clean Al(111) surface, surface Al atom (bonded to 9 Al, and to Al of the adsorbate; level with the adsorbate-free surface's top heavy atom; one of 2 alike) beside the adsorbed product of the step AlMe2(OiPr) → AlMe(OiPr)* + Me*, coverage 0.91 per nm² | r2SCAN on r2SCAN+rVV10 geometries (remark: the product may have lower forms) | ground-state Bader charge of Al: -0.07 e | Bader charge of Al with the core hole (hole charge included): -1.66 e
amorphous HfO2 on amorphous InGaZnO4, O atom (bonded to 1 H at 0.96 Å, 1 Zn at 2.15 Å and 2 In at 2.24 to 2.35 Å; bonded to the added H; 4.9 Å into the amorphous InGaZnO4 from the interface) at a Ga vacancy with added 2 H (charge -1; 4.0 Å into the amorphous InGaZnO4 from the interface) in a stack | r2SCAN ΔSCF on HSE06 geometries (remark: atoms' shifts narrowly missed their lab check; one small model of the interface; includes a wider rearrangement of the stack; the passivant doesn't stay bonded at the defect) | defect-induced shift in the O 1s binding energy of the same atom: 2.27 eV
H-covered diamond(110), neutral S atom on C's site, 1.07 nm² cell | HSE06-D3(BJ)//r2SCAN+rVV10 (remark: r2SCAN+rVV10 missed its lab check; a carrier lies partly on the slab's underside; its electronic state is in doubt; the reference's carrier lies at the surface, so it depends on that one's depth) | segregation energy from the fifth atomic plane to the topmost plane (negative means favourable): -6.21 eV | segregation energy E_seg in the third atomic layer relative to the fifth (negative if favourable): -0.52 eV | segregation energy to the fourth atomic layer, referenced to the fifth layer (negative if favorable): -0.11 eV
SiH₃N(CH₃)₂* on Co/Si-terminated CoSi(100) precovered with 4.3 PF₃/nm², 1.17 nm² cell | rev-vdW-DF2 (remark: this method missed its lab check on clean surfaces; an adsorbed state may be short-lived; it may split as it lands) | E_ads − E_ads(clean surface), positive if weaker: 0.85 eV